Simulation summary

In2O3, N migration by the interstitial mechanism, bixbyite, charge +3 by DFT (r2SCAN) (remark: this method missed its lab check) -> migration energy barrier for 3D percolation 0.92 eV
NbSe2Cl2 (P-1), interstitial H, in the growth that favours it most by r2SCAN+rVV10 with HSE06 band edges -> E$_{form}$ at the VBM (q = +1) 1.35 eV, E$_{form}$ at the VBM (q = 0) 1.57 eV, E$_{form}$ at the VBM (q = -1) 2.40 eV